First-principles data

Calculations on a neutral Bi vacancy (VBi) (site 1 of 5) in Bi5SbTe9 [No. 156] (supercell size: 45 atoms) with r2SCAN+D3(BJ) yield an avg. 1NN radial relaxation around the defect (+ outward, − inward) of -0.048 Å and a max. displacement of host atoms of 0.344 Å.

Calculations on a neutral Se-on-S antisite (site 2 of 2) in In3Se2S [P3m1] (36-atom cell) with r2SCAN+D3(BJ) yield an avg. 1NN radial relaxation around the defect (+ outward, − inward) of 0.055 Å and a max. displacement of host atoms of 0.059 Å.

Calculations on a neutral Ta vacancy (VTa) in TaNb5As2P4 [No. 1] (supercell size: 48 atoms) with r2SCAN yield an avg. 1NN radial relaxation around the defect (+ outward, − inward) of -0.012 Å and a max. displacement of host atoms of 0.071 Å.

Calculations on a neutral Ga vacancy (VGa) (site 3 of 3) in InGa3P3As [No. 6] (supercell size: 32 atoms) with r2SCAN yield an avg. 1NN radial relaxation around the defect (+ outward, − inward) of -0.146 Å and a max. displacement of host atoms of 0.174 Å.

Calculations on neutral Ti on the Mo site (TiMo) (next to 3 Co, 10 Mo and 1 Ti) in TiMo6Co [No. 12] (supercell size: 24 atoms) with r2SCAN yield an avg. 1NN radial relaxation around the defect (+ outward, − inward) of 0.002 Å and a max. displacement of host atoms of 0.029 Å.

Calculations on neutral Au on the Cu site (AuCu) in Au6Cu2Ga [No. 12] (supercell size: 36 atoms) with r2SCAN yield an avg. 1NN radial relaxation around the defect (+ outward, − inward) of 0.060 Å and a max. displacement of host atoms of 0.227 Å.

With r2SCAN, we obtain for a neutral Sr vacancy (VSr) in SrRhAuGa2 [No. 129] (supercell size: 30 atoms) an avg. 1NN radial relaxation around the defect (+ outward, − inward) of -0.022 Å and a max. displacement of host atoms of 0.050 Å.

Calculations on a neutral O vacancy (VO) (3-fold site) in K3AlO3 [No. 12] (supercell size: 28 atoms) with r2SCAN yield an avg. 1NN radial relaxation around the defect (+ outward, − inward) of 0.002 Å and a max. displacement of host atoms of 0.063 Å.

Calculations on a neutral O vacancy (VO) (site 4 of 4) in magnesium metasilicate [No. 44] (supercell size: 30 atoms) with r2SCAN yield an avg. 1NN radial relaxation around the defect (+ outward, − inward) of -0.079 Å and a max. displacement of host atoms of 0.173 Å.

With r2SCAN, we obtain for a neutral Fe-on-Nb antisite in NbFeRh6 [P4/mmm] (32-atom cell) an avg. 1NN radial relaxation around the defect (+ outward, − inward) of -0.020 Å and a max. displacement of host atoms of 0.022 Å.

Calculations on a neutral Ta vacancy in TaIr [P4/mmm] (32-atom cell) with r2SCAN yield an avg. 1NN radial relaxation around the defect (+ outward, − inward) of -0.079 Å and a max. displacement of host atoms of 0.282 Å.

With r2SCAN, we obtain for a neutral Ga vacancy (VGa) (site 2 of 3) in In4Ga3AlP8 [No. 6] (supercell size: 32 atoms) an avg. 1NN radial relaxation around the defect (+ outward, − inward) of -0.084 Å and a max. displacement of host atoms of 0.220 Å.